First-principles data

amorphous HfO2 with 6.7 OH per 100 Å² of surface, MoO2Cl2 adsorbed on a full inhibitor layer of acetic acid (bound by AcOH + OH* → C2H3O2* + H2O; 6.7 per nm²), in-plane cell area 1.19 nm²
functional: transition-state theory on r2SCAN+rVV10
remark: not checked against measurements; one patch of a glass that a learned potential made; with estimated vibrations
molecular desorption activation energy from the local Arrhenius slope at 400 °C: 1.04 eV
log10 of the pre-exponential for desorption of the adsorbed molecule without reaction, in s⁻¹, at 400 °C: 17.9
250 °C rate constant for desorption as the intact molecule, as log10(k/s⁻¹): 7.9
400 °C rate constant for desorption as the intact molecule, as log10(k/s⁻¹): 10.2
550 °C rate constant for desorption as the intact molecule, as log10(k/s⁻¹): 11.6

clean (110) facet of W, bis(ethylbenzene)molybdenum adsorbed on a full inhibitor layer of 3-hexyne (bound by hexyne → C6H9* + ½ H2; 3.4 per nm²), less one molecule per cell,, in-plane cell area 1.48 nm²
functional: transition-state theory on optB88-vdW//r2SCAN+rVV10
remark: not checked against measurements; a structure isn't fully relaxed; with estimated vibrations
molecular desorption activation energy from the local Arrhenius slope at 250 °C: 1.17 eV
150 °C rate constant for desorption as the intact molecule, as log10(k/s⁻¹): 4.5
250 °C rate constant for desorption as the intact molecule, as log10(k/s⁻¹): 7.2
350 °C rate constant for desorption as the intact molecule, as log10(k/s⁻¹): 9.0

amorphous SiO2 with 4.1 OH per 100 Å² of surface, pivalic acid adsorbed, in-plane cell area 1.45 nm²
functional: transition-state theory on ωB97M-V//r2SCAN+rVV10
remark: not checked against measurements; one patch of a glass that a learned potential made; the slab has a lower form
molecular desorption activation energy from the local Arrhenius slope at 250 °C: 1.20 eV
150 °C rate constant for desorption as the intact molecule, as log10(k/s⁻¹): 4.4
250 °C rate constant for desorption as the intact molecule, as log10(k/s⁻¹): 7.1
350 °C rate constant for desorption as the intact molecule, as log10(k/s⁻¹): 8.9
450 °C rate constant for desorption as the intact molecule, as log10(k/s⁻¹): 10.3

a-Si3N4 with 4.3 NH2/nm² and 4.3 NH/nm², tetrakis(dimethylamido)molybdenum adsorbed on a full inhibitor layer of acetylacetone (enol) (bound by Hacac + NH2* → C5H7O2* + NH3; 3.4 per nm²), less one molecule per cell,, in-plane cell area 1.16 nm²
functional: transition-state theory on r2SCAN+rVV10
remark: not checked against measurements; one patch of a glass that a learned potential made; the slab has a lower form; with estimated vibrations
molecular desorption activation energy from the local Arrhenius slope at 250 °C: 1.00 eV
log10 of the pre-exponential for desorption of the adsorbed molecule without reaction, in s⁻¹, at 250 °C: 19.8
150 °C rate constant for desorption as the intact molecule, as log10(k/s⁻¹): 7.8
250 °C rate constant for desorption as the intact molecule, as log10(k/s⁻¹): 10.1
350 °C rate constant for desorption as the intact molecule, as log10(k/s⁻¹): 11.7

clean (111) facet of Cu, MoCl5 adsorbed on a full inhibitor layer of acetylacetone (enol) (bound by Hacac → C5H7O2* + ½ H2; 2.7 per nm²), less one molecule per cell,, in-plane cell area 1.48 nm²
functional: transition-state theory on optB88-vdW//r2SCAN+rVV10
remark: not checked against measurements; with estimated vibrations
molecular desorption activation energy from the local Arrhenius slope at 400 °C: 3.12 eV
250 °C rate constant for desorption as the intact molecule, as log10(k/s⁻¹): -12.4
400 °C rate constant for desorption as the intact molecule, as log10(k/s⁻¹): -5.7
550 °C rate constant for desorption as the intact molecule, as log10(k/s⁻¹): -1.4

clean (0001) facet of Ru, RuO4 adsorbed on a full inhibitor layer of ethanol (bound by EtOH → C2H5O* + ½ H2; 5.7 per nm²), less one molecule per cell,, in-plane cell area 1.57 nm²
functional: transition-state theory on optB88-vdW//r2SCAN+rVV10
remark: not checked against measurements; the adsorbed precursor is ionized, so this holds only at about one per cell; with estimated vibrations
molecular desorption activation energy from the local Arrhenius slope at 250 °C: 1.01 eV
150 °C rate constant for desorption as the intact molecule, as log10(k/s⁻¹): 3.3
250 °C rate constant for desorption as the intact molecule, as log10(k/s⁻¹): 5.7
350 °C rate constant for desorption as the intact molecule, as log10(k/s⁻¹): 7.2

amorphous Al2O3 with 7.2 OH per nm², bis(tert-butylimido)bis(dimethylamido)molybdenum adsorbed on a full inhibitor layer of (dimethylamino)trimethylsilane (bound by SiMe3(NMe2) + H* → SiC3H9* + C2H7N; 2.7 per nm²), less one molecule per cell,, 1.11 nm² cell
functional: transition-state theory on r2SCAN+rVV10
remark: not checked against measurements; crowded by its periodic images; one patch of a glass that a learned potential made; the slab has a lower form; with estimated vibrations
molecular desorption activation energy from the local Arrhenius slope at 250 °C: 1.00 eV
log10 of the pre-exponential for desorption of the adsorbed molecule without reaction, in s⁻¹, at 250 °C: 19.7
150 °C rate constant for desorption as the intact molecule, as log10(k/s⁻¹): 7.8
250 °C rate constant for desorption as the intact molecule, as log10(k/s⁻¹): 10.1
350 °C rate constant for desorption as the intact molecule, as log10(k/s⁻¹): 11.6

wurtzite-type CoO(0001) surface with a bridging OH coverage of 5.7 nm⁻² (model of the native oxide of Co), (dimethylamino)trimethylsilane adsorbed, in-plane cell area 1.40 nm²
functional: transition-state theory on r2SCAN+rVV10
remark: not checked against measurements
molecular desorption activation energy from the local Arrhenius slope at 250 °C: 0.71 eV
log10 of the pre-exponential for desorption of the adsorbed molecule without reaction, in s⁻¹, at 250 °C: 17.6
150 °C rate constant for desorption as the intact molecule, as log10(k/s⁻¹): 9.1
250 °C rate constant for desorption as the intact molecule, as log10(k/s⁻¹): 10.8
350 °C rate constant for desorption as the intact molecule, as log10(k/s⁻¹): 11.9
450 °C rate constant for desorption as the intact molecule, as log10(k/s⁻¹): 12.6